| crystal | space group | system | theory | remark | result |
|---|---|---|---|---|---|
| NO⁻ + Fe(CO)(NO) fragmentation channel in DEA to gaseous Fe(CO)(NO)<sub>2</sub> | - | - | CCSD(T)//ωB97X-D3(BJ) | not checked against measurements | thermochemical threshold energy at 0 K 1.98 eV |
| B at the Σ11 (113)[1-10] symmetric tilt grain boundary of fcc Au | - | 0.71 nm² per solute atom | RPBE | only its sign in r2SCAN was checked against measurements | Rice-Wang change in the work of separation per solute atom (negative if embrittling) (solute left where the cleavage finds it) -0.46 eV |
| SiC | P6<sub>3</sub>mc | wurtzite phase, under uniaxial tensile stress in the [2-1-10] direction | PBEsol | - | true tensile stress (at 1% tensile strain) 4.63 GPa; true tensile stress (at 2.5% tensile strain) 11.1 GPa; true tensile stress (at 5% tensile strain) 21.0 GPa; true tensile stress (at 7.5% tensile strain) 29.5 GPa; true tensile stress (at 10% tensile strain) 36.8 GPa; true tensile stress (at 12.5% tensile strain) 43.0 GPa |
| Hf atom dissolved interstitially in amorphous TiB<sub>2</sub> | - | inserted into the largest voids, then relaxed, average over sites | r2SCAN | not checked against measurements; a learned potential made the glass; the glass settled further at some sites | solution energy (against bulk Hf) -1.12 eV |
| zinc-blende GaAs | - | As-site S (S<sub>As</sub>), charge-state-specific ground-state geometry | HSE06 | - | isotropic principal value of the elastic dipole (positive if it expands the crystal) (charge +1, Fermi level at the valence band top) -0.9 eV |
| monoclinic HfO2(001) on amorphous SiO2 | - | O atom (bonded to 2 Si at 1.61 Å with an angle of 158°; 2.6 Å from the defect's centre; 2.7 Å into the amorphous SiO2 from the interface) at interstitial H (charge -1; 3.1 Å into the amorphous SiO2 from the interface) in a stack | r2SCAN ΔSCF on HSE06 geometries | atoms' shifts narrowly missed their lab check; one small model of the interface; includes this model's interface dipole | core-level O 1s binding-energy shift (relative to the mean line inside the monoclinic HfO2 without the defect) 1.46 eV |
| the reaction CH3CH2I* → CH2CH2I* + H* on Ru(0001) precovered with 1.3 cod per nm² | - | 1.59 nm² cell, cod: 1,5-cyclooctadiene | RPBE//rev-vdW-DF2 | the saddle is mainly another motion than the bond's breaking; a reactant or product has no intact minimum; the clean surface's cell may differ in width; the clean surface's value is doubtful; further bonds break past the saddle | energy of the transition state less that on the clean surface, both relative to the gas 0.24 eV |
| PtAl2 | Fm-3m | Re migration by the vacancy mechanism, on Al's site, paired with a vacancy of Al | r2SCAN | not checked against measurements; a structure wasn't relaxed in its final electronic state; activation energies built on it missed their lab check | migration barrier (in all three dimensions) 2.30 eV; top of the highest hop in which the guest moves (above the lowest guest-vacancy pair) 2.30 eV |
| supported Fe_5 cluster on bare NiAl(110) | - | unreacted with the surface | RPBE | the same calculation in r2SCAN+rVV10 missed its lab check | energy of the heaped or upright form less the flat-lying form -0.04 eV |
| reaction H2* → 2 H* on Si-terminated MnP-type RhSi(011) (axes b < a < c) precovered with 8.8 Cl per nm² | - | in-plane cell area 1.58 nm² | r2SCAN+rVV10//rev-vdW-DF2 | the same calculation in rev-vdW-DF2 missed its lab check on clean surfaces' barriers | activation barrier from the adsorbed reactant 0.01 eV; reverse activation barrier from the separately adsorbed products 0.71 eV; energy of the transition state relative to the gas-phase reactant -0.21 eV |
| amorphous gallium-zinc oxide (5:1 Ga:Zn) | - | Ga atom (bonded to 4 O; 3.08 Å from the defect) at an O vacancy (charge 0; the missing O was bonded to 2 Ga and 1 Zn; nearest metals Ga at 1.2 Å, Ga at 1.6 Å, Zn at 2.5 Å, Ga at 3.1 Å and Ga at 3.3 Å) | r2SCAN | not checked against measurements; a learned potential made the glass; with the core hole its sign may differ | initial-state Ga 1s binding-energy shift (relative to its element's mean in the defect-free film) -0.12 eV; initial-state Ga 1s binding-energy shift (relative to the same atom without the defect) -0.15 eV |
| wurtzite GaN | P6<sub>3</sub>mc | Sn-Al pair (Sn<sub>Ga</sub>–Al<sub>Ga</sub>), in the q = +1 charge state | r2SCAN | such values missed their lab check, which had only other elements | initial-state Ga 2p binding-energy shift from the perfect crystal (mean over 3 atoms 2.8 Å from the defect's centre) 0.47 eV; initial-state Ga 2p binding-energy shift from the perfect crystal (mean over 2 atoms 3.5 Å from the defect's centre) 0.32 eV; initial-state Ga 2p binding-energy shift from the perfect crystal (mean over 4 atoms 4.2 Å from the defect's centre) 0.29 eV; initial-state Ga 2p binding-energy shift from the perfect crystal (one atom 4.7 Å from the defect's centre) 0.25 eV |
| TS of the protolysis Si(CH<sub>3</sub>)<sub>4</sub>(g) + CH<sub>3</sub>CH<sub>2</sub>OH(g) → Si(CH<sub>3</sub>)<sub>3</sub>(OCH<sub>2</sub>CH<sub>3</sub>)(g) + CH<sub>4</sub>(g) | - | reaction path with spin multiplicity 1 | ωB97X-D3(BJ) | - | magnitude of the imaginary frequency 819 cm-1; total Hirshfeld charge on the first reactant's atoms -0.14 e |
| P on the W site at the coincidence interface between tetragonal WSi<sub>2</sub>(110) and Ta-terminated TaN(0001) in the WC structure | - | one solute atom per 0.71 nm², with TaN strained 3.1% and 2.3% to fit a 4:9 surface-cell match at 0.2° rotation | r2SCAN | not checked against measurements; an idealized interface, with no sites tried inside the TaN | segregation energy from a substitutional site in bulk WSi2 (negative if bound) (most stable site) -3.76 eV |
| gaseous MgCl(NiPr2) | - | name: chloro(diisopropylamido)magnesium | binary-encounter-Bethe (BEB) theory on G0W0 levels//ωB97X-D3(BJ) | not checked against measurements | total electron-impact ionization cross section at 8 eV 0.0348 Å²; total electron-impact ionization cross section at 10 eV 0.447 Å²; total electron-impact ionization cross section at 12 eV 1.20 Å²; total electron-impact ionization cross section at 15 eV 4.13 Å²; total electron-impact ionization cross section at 20 eV 10.2 Å²; total electron-impact ionization cross section at 30 eV 18.6 Å² |
| GaMe3 adsorbed on bare diamond(100), with symmetric dimers (2×1) | - | intact molecule, surface coverage 0.99 nm^-2 | r2SCAN+rVV10 | partly dissociated, with a bond stretched by over 18%; at best metastable, as a reacted form is lower in r2SCAN+rVV10 | shortest bond from adsorbate Ga to surface C 2.17 Å; shortest bond from adsorbate C to surface C 1.56 Å; largest change in Ga-C bond length on adsorption 0.373 Å |
| amorphous indium-gallium oxide (3:1 In:Ga) | - | O atom (bonded to 4 In at 2.07 to 2.25 Å), non-defective cell, melt-quench realization 6 | LAK on r2SCAN geometries | such values missed their lab check; a learned potential made the glass | quadrupole coupling C_Q of ¹⁷O 2.67 MHz |
| reaction AlH3(N(CH3)3)* → AlH2(N(CH3)3)* + H* on Al-terminated θ-CuAl2(001) precovered with 1.1 iPr-amd per nm² | - | 1.83 nm² cell, iPr-amd: N,N'-diisopropylacetamidinate | rev-vdW-DF2 | this method missed its lab check on clean surfaces' barriers; the saddle is mainly another motion than the bond's breaking; the clean surface's cell may differ in width | energy of the transition state less that on the clean surface, both relative to the gas 0.27 eV |
| amorphous SiO<sub>2</sub> surface with 4.1 OH groups per square nanometer | - | reaction O-H* + Si2Cl6 → O-SiCl3* + SiHCl3 (first ligand exchange; SiCl3 = trichlorosilyl), in-plane supercell area of 1.45 nm² | transition-state theory on HSE06-D3(BJ)//r2SCAN+rVV10 with a CCSD(T) cluster correction | r2SCAN+rVV10 missed its lab check on barriers; a lower path may exist; one patch of a glass that a learned potential made | log10 of the rate of crossing the barrier in s⁻¹ (from the gas at 1 Torr, per free site, 100 °C) -12.8; log10 of the rate of crossing the barrier in s⁻¹ (from the gas at 1 Torr, per free site, 200 °C) -10.2; log10 of the rate of crossing the barrier in s⁻¹ (from the gas at 1 Torr, per free site, 300 °C) -8.5; log10 of the rate of crossing the barrier in s⁻¹ (from the gas at 1 Torr, per free site, 400 °C) -7.2; log10 of the rate constant of crossing the barrier in s⁻¹ (from the adsorbed state, 100 °C) -11.7; log10 of the rate constant of crossing the barrier in s⁻¹ (from the adsorbed state, 200 °C) -6.8 |
| reaction Ni(CH2CHCH2)Cp(g) + 2 SiH4(g) → NiSi2(s) + CpH(g) + 3/2 C2H2(g) + 9/2 H2(g) | - | - | ωB97M(2) with measured sublimation enthalpies and rev-vdW-DF2's formation energy of the solid | the same calculation in ωB97M-V missed its lab check | reaction enthalpy at 298 K 2.48 eV |
| Si<sub>2</sub>N<sub>2</sub>O | Cmc2<sub>1</sub> | Si-site Cr (Cr<sub>Si</sub>), charge +1, spin 1/2, about C1 symmetry, nucleus: Si with 1 O at 1.61 Å and 3 N at 1.71 to 1.76 Å, 3.07 Å from the atom with the most spin | PBEsol on HSE06 geometries | - | net spin on the atom (in its Voronoi cell) 0.005 electrons |
| gaseous MgPh2 | - | name: diphenylmagnesium | ωB97X-D3(BJ) | - | Mg-C distance (center to ligand) 2.076 Å; C-Mg-C angle 180 degrees |
| amorphous In-Ga-Zn oxide (In:Ga:Zn = 3:1:1) | - | Zn atom (neighbours O at 2.11, 2.14, 2.15, 2.23 and 2.26 Å; H at 1.80 Å; nearest metal Zn at 3.10 Å; 1.8 Å from the defect) at an O vacancy holding one H (charge -1; as H on metal; the missing O was bonded to 2 In, 1 Ga and 1 Zn; nearest metals Zn at 2.0 Å, Ga at 2.1 Å, In at 2.3 Å, In at 2.5 Å and In at 3.2 Å) | HSE06 ΔSCF on r2SCAN geometries | not checked against measurements; a learned potential made the glass; it may ionize in a larger cell; metals trap two of the electrons, and in HSE06 such forms are almost never as stable as charge +1; without the cell's charged background, about 0.2 eV higher per unit of positive charge | core-level Zn 2p binding-energy shift (relative to its element's mean in the defect-free film) -0.05 eV |
| the aqueous cleavage of the Ge-O bond of Ge(OH)-OGeOH (a cluster model of GeO) by H2O2 (keeping its O-O bond) | - | 3 further explicit waters, etchant at 1 mol/L, associative path | ωB97M-V/C-PCM//B3LYP-D4 | this method missed its lab check | Gibbs energy barrier at 25 °C (largest rise from the reactants or any minimum reached first, even off the path) 41.7 kJ/mol; log10 of the Eyring rate per bond in s⁻¹ (25 °C, 1 mol/L of etchant) 5.5 |